Computed values

At the PET-MAD-S 1.6 (machine-learned potential) level, TcCaF6 [R-3] ((0001) in-plane biaxial strain of -2%) shows a cell volume per atom of 18.1 Å³/atom.
At the WC level, Co2Ta [Fd-3m] (pressurized to 12 GPa) shows a N(E) within ~0.2 eV of EF of 1.387 states/eV per atom, a degree of spin polarisation around EF of -9.83 % and a largest single-site spin moment (m_max) of 0.222 μ_B.
At the PBEsol+DMFT level, BiCo2MgO6 [R3] shows a long-time d-shell moment in the paramagnet (maximum over sites) of 0.468 μ_B, a max. d-shell μ_inst of 1.393 μ_B and a ratio of the quasiparticle effective mass to the band mass of 1.451.
According to HSE06+BSE, Bi2ZnO6 [Pnnm] has a median optical transition energy of 3.730 eV.